Task: estimate the r2SCAN result for ordered CaHf$_{0.5}$Zr$_{0.5}$O$_{3}$ in P2$_{1}$/c, No. 14.
Answer: energy separation between the two highest valence bands 0.00 eV

Q: What does r2SCAN+rVV10 shifted to the HSE06 gap give for C2H6TeI2 in C2/c?
A: The refractive index along the b axis at 589 nm is 1.93, the refractive index at 589 nm in a direction 40° from the a axis is 1.95 and the principal index of refraction at λ = 589 nm with vibration direction 46° from c is 4.29.

Q: What does r2SCAN+rVV10 give for RbBaMnS4 in P21/m?
A: The atomic volume is 27.5 Å³ per atom.

Q: What does HSE06 give for TlAgBaCl6 in P312?
A: The computed smallest direct gap is 2.56 eV, the computed band-gap energy (incl. SOC) is 2.40 eV and the computed smallest same-k valence-to-conduction gap with SOC is 2.55 eV.

Task: estimate the r2SCAN result for the silver manganese sulfide Ag$_{3}$MnS$_{4}$ in I$\bar{4}$2m, No. 121.
Answer: product of resistivity and electron mean free path along the least favourable axis 61.2 ×10⁻¹⁶ Ω m² and transport spin polarization 100 %

Q: What does HSE06 give for the lithium vanadium oxide LiV$_{2}$O$_{5}$ in Pmn2$_{1}$, No. 31?
A: The computed bandgap is 2.59 eV.

Q: What does r2SCAN give for SrAg2CuF6 in P21/c?
A: The formation energy relative to the convex hull is 72 meV per atom, the cohesive energy per atom is 3.90 eV/atom and the density is 5.43 g cm⁻³.

Task: estimate the r2SCAN result for LiCe$_{2}$AgO$_{2}$Te$_{2}$ in P$\bar{4}$m2, No. 115.
Answer: ΔE to next VB (same spin) 0.00 eV and absolute energy difference between the majority- and minority-spin VBMs 0.92 eV